Calculated properties

At the DFT-PBEsol level, rubidium lithium molybdate in P31c (biaxial ε∥ = +0.5%, (0001) plane) shows an E_strain of -0.007 meV per atom and an average in-plane stress (tensile positive) of 0.224 GPa.
According to PET-MAD-S 1.6 (machine-learned potential), In2Ga3P4Sb in R3m (uniaxial [11-20] strain of -4.5%) has an E_strain of 15.01 meV per atom and a uniaxial stress (tension positive) of -4.461 GPa.